Calculated properties

When InGa (P21/m) is calculated with r2SCAN, the n(In 5s) per atom summed over filled states is 1.2, the centre of gravity of the occupied In 5s states with respect to the Fermi energy is -4.69 eV, the n(In 5p) per atom summed over filled states is 1.6, the centre of gravity of the occupied In 5p states with respect to the Fermi energy is -3.92 eV, the n(Ga 4s) per atom summed over filled states is 1.2 and the centre of gravity of the occupied Ga 4s states with respect to the Fermi energy is -5.77 eV.